Cs2HgI in Cmcm by r2SCAN+rVV10 => principal component of the electric field gradient at the iodine site 1.11 ×10²¹ V/m², EFG asymmetry parameter η at the I site 0.42, absolute value of the nuclear quadrupole coupling constant of iodine 18.4 MHz, frequency of the uppermost I NQR line 5.34 MHz
Sr2PdAg3Zn4 in P-4m2 by r2SCAN => plasma frequency 5.33 eV, √⟨v_F²⟩ 7.27 ×10⁵ m/s, ρ·λ 13.3 ×10⁻¹⁶ Ω m², minimum plasma energy ħω_p 4.11 eV, ω_p,max 5.85 eV, ρλ product along the best axis 10.9 ×10⁻¹⁶ Ω m²
Sr2BiSe4 in Pbam, no. 55 by r2SCAN+rVV10 => 450 nm reflectance 29 %, 550 nm reflectance 20 %, 633 nm reflectance 18 %, 650 nm reflectance 17 %
MgInSn4 in C2/m, no. 12 by r2SCAN => resistivity–mean free path product along the worst axis 13.2 ×10⁻¹⁶ Ω m²
PbZrO3 in Pba2 by HSE06 => computed lowest direct bandgap 4.10 eV, computed band gap including spin-orbit coupling 3.84 eV, computed lowest direct bandgap including spin-orbit interaction 3.84 eV
LiMnO4 in Cmcm by r2SCAN shifted to the HSE06 gap => n (E ∥ a, λ = 589 nm) 2.57, refractive index n along [010] at λ = 589 nm 2.52, refractive index n_c at 589 nm 2.49
Mn2Ni4Zn3 in P-3m1, no. 164 by r2SCAN => saturation magnetization 0.99 T, spin polarization P at the Fermi energy -9 %
Cu3Au8Al2 in Cmmm by r2SCAN => N(E_F) 0.32 per eV per atom
MgTiTa in P4/nmm by r2SCAN => Ti-3d N(E_F) per eV per Ti atom 1.06, Ta-5d N(E_F) per eV per Ta atom 0.73
KTlTcBr6 in P-31c, no. 163 by r2SCAN+rVV10 => hole eff. mass (ab plane) 0.73 m0, effective mass of holes in the c direction 1.1 m0
CaAlPaO5 in C2/c, no. 15 by r2SCAN => absolute value of the nuclear quadrupole coupling constant of aluminum 4.37 MHz, frequency of the uppermost Al NQR line 1.19 MHz, principal component of the electric field gradient at the protactinium site 29.3 ×10²¹ V/m², EFG asymmetry parameter η at the Pa site 0.45
Co2GaAl in Fm-3m, no. 225 by r2SCAN => N(E_F) 0.21 per eV per atom